Computed values

Q: What does SCAN give for trigonal HfTi2Ag2S6 (space group P-31m, no. 162)?
A: The DOS near EF (about ±0.4 eV) is 0.566 states/eV per atom.

Q: What does DFT-HSE06 give for a Cd_Hg center in orthorhombic SnHgAg2Se2Te2 (space group Fmm2, no. 42) (substituted fraction x = 1/4) (remark: doubtful: the average over energy may be far from the value at the Fermi level itself, and can even change the other way)?
A: The DOS near EF (about ±0.4 eV) is 0.051 states/eV per atom.

Q: What does DFT-r2SCAN give for a Ni_Cu^{0} center (next to 8 Al, 5 Cu and 1 Ni) in tetragonal Al6Cu3Ni2Pt (space group P4mm, no. 99) (48-atom simulation cell)?
A: The DOS near EF (about ±0.4 eV) is 0.249 states/eV per atom.

Task: estimate the SOGGA result for an Y_Hf center (12-fold site) in tetragonal RhZrHf4 (space group P4/mmm, no. 123) (dopant: Y, 12.5%).
Answer: DOS near EF (about ±0.4 eV) 1.156 states/eV per atom

Q: What does r2SCAN+D3(BJ) give for a neutral N interstitial in Sc2HfIr9 (space group P4/mmm) (24-atom cell)?
A: The DOS near EF (about ±0.4 eV) is 0.652 states/eV per atom.

Q: What does DFT-r2SCAN give for a Nb_V center in tetragonal VBa2S4 (space group I4/mmm, no. 139) (substituted fraction x = 1/5) (remark: doubtful: the average over energy may be far from the value at the Fermi level itself, and can even change the other way)?
A: The DOS near EF (about ±0.4 eV) is 0.277 states/eV per atom and the spin polarization near the Fermi level is 80.73 %.

Task: estimate the r2SCAN+SOC result for Pb substituting for Sn in MgAg2Sn (space group P4/mmm) (1 in 8).
Answer: DOS near EF (about ±0.4 eV) 0.282 states/eV per atom

Task: estimate the DFT-PBEsol result for YCo2B2C (space group I4/mmm).
Answer: DOS near EF (about ±0.4 eV) 0.799 states/eV per atom

Q: What does DFT-PBEsol give for a Pd_Cu^{0} center (next to 4 Cu and 8 Pt) in tetragonal Cu3PdPt2 (space group P4/mmm, no. 123) (54-atom simulation cell)?
A: The DOS near EF (about ±0.4 eV) is 1.039 states/eV per atom.

Task: estimate the TASK result for a Ni_In^{0} center (9-fold site) in trigonal In5NiLa3 (space group P31m, no. 157) (27-atom simulation cell).
Answer: DOS near EF (about ±0.4 eV) 0.447 states/eV per atom

Task: estimate the DFT-HSE06 result for a Mn_Co center in cubic Pt7Co (space group Fm-3m, no. 225) (substituted fraction x = 1/4).
Answer: DOS near EF (about ±0.4 eV) 0.581 states/eV per atom, spin polarization near the Fermi level -26.78 %, total magnetization of the cell 23.17 μ_B and highest spin moment of any atom 4.394 μ_B

Q: What does r2SCAN+SOC give for a neutral Bi vacancy (6-fold site) in Bi5S8 (space group F-43m) (26-atom cell)?
A: The DOS near EF (about ±0.4 eV) is 0.549 states/eV per atom.

Task: estimate the HISS result for hexagonal Cu6AuMn (space group P-6m2, no. 187) (remark: not the ground state).
Answer: DOS near EF (about ±0.4 eV) 0.244 states/eV per atom, spin polarization near the Fermi level 1.21 % and highest spin moment of any atom 4.519 μ_B

Task: estimate the mBEEF result for a Va_B^{0} center (4-fold site) in rhombohedral VB3 (space group R-3m, no. 166) (32-atom simulation cell).
Answer: DOS near EF (about ±0.4 eV) 0.299 states/eV per atom

Q: What does WC give for monoclinic Ga3Nb2Ti (space group P2/m, no. 10)?
A: The DOS near EF (about ±0.4 eV) is 0.499 states/eV per atom.

Q: What does DFT-r2SCAN give for tetragonal Pt6CrV (space group P4/mmm, no. 123)?
A: The DOS near EF (about ±0.4 eV) is 0.918 states/eV per atom, the spin polarization near the Fermi level is 50.30 % and the highest spin moment of any atom is 3.352 μ_B.

Task: estimate the HSE03 result for a Cu_i^{0} center in orthorhombic In4CuAg (space group Cccm, no. 66) (36-atom simulation cell).
Answer: DOS near EF (about ±0.4 eV) 0.310 states/eV per atom

Task: estimate the DFT-r2SCAN result for triclinic In4Ba9N (space group P-1, no. 2).
Answer: DOS near EF (about ±0.4 eV) 0.966 states/eV per atom

Task: estimate the MS-B86bl result for an In_Ag center in rhombohedral Zn2AgMg4Sr (space group R-3m, no. 166) (substituted fraction x = 1/4).
Answer: DOS near EF (about ±0.4 eV) 0.422 states/eV per atom

Q: What does vdW-DF2 give for monoclinic SnBaGe (space group P2/c, no. 13)?
A: The DOS near EF (about ±0.4 eV) is 0.169 states/eV per atom.

Task: estimate the DFT-PBEsol result for a Hf_Ti center (site 1 of 2) in tetragonal ordered TiTa0.5Nb0.5C2 (space group P4mm, no. 99) (substituted fraction x = 1/8).
Answer: DOS near EF (about ±0.4 eV) 0.284 states/eV per atom

Task: estimate the DFT-r2SCAN result for a Ti_Ge^{0} center in tetragonal TiHfGe (space group P4/nmm, no. 129) (24-atom simulation cell).
Answer: DOS near EF (about ±0.4 eV) 0.782 states/eV per atom

Q: What does r2SCAN+SOC give for Sr3Mg3In8 (space group Immm)?
A: The DOS near EF (about ±0.4 eV) is 0.325 states/eV per atom.

Task: estimate the WC result for potarite (HgPd) (space group P4/mmm, no. 123).
Answer: DOS near EF (about ±0.4 eV) 0.302 states/eV per atom

Task: estimate the DFT-PBEsol result for a Se_P^{0} center in monoclinic Sc4PSe2S (space group P2/m, no. 10) (32-atom simulation cell).
Answer: DOS near EF (about ±0.4 eV) 0.461 states/eV per atom

Task: estimate the r2SCAN+rVV10 result for Pt substituting for Ir in Ir2NiGa (space group Fm-3m) (1 in 16).
Answer: DOS near EF (about ±0.4 eV) 0.664 states/eV per atom, spin polarization near the Fermi level -55.48 %, total magnetization of the cell 14.69 μ_B and highest spin moment of any atom 1.058 μ_B

Task: estimate the r2SCAN-L result for a Cu_i^{0} center in tetragonal CuCa2N2 (space group I4/mmm, no. 139) (25-atom simulation cell).
Answer: DOS near EF (about ±0.4 eV) 0.566 states/eV per atom

Q: What does DFT-PBEsol give for tetragonal BiIn3Mg12 (space group P4/mmm, no. 123) (remark: doubtful)?
A: The DOS near EF (about ±0.4 eV) is 0.384 states/eV per atom.

Task: estimate the DFT-PBEsol result for a Zn_As^{0} center (next to 1 Hf, 2 La and 3 Zn) in monoclinic HfZnLaAs3 (space group P21/m, no. 11) (24-atom simulation cell).
Answer: DOS near EF (about ±0.4 eV) 0.265 states/eV per atom

Q: What does r2SCAN+rVV10 give for orthorhombic Pt3Si?
A: The DOS near EF (about ±0.4 eV) is 0.298 states/eV per atom.

Q: What does HISS give for orthorhombic AgLaCaSi3 (space group Fmmm, no. 69)?
A: The DOS near EF (about ±0.4 eV) is 0.303 states/eV per atom.

Task: estimate the TM result for tetragonal Ga2Y8InMg5 (space group P4/mmm, no. 123) (middle dopant pair).
Answer: DOS near EF (about ±0.4 eV) 0.789 states/eV per atom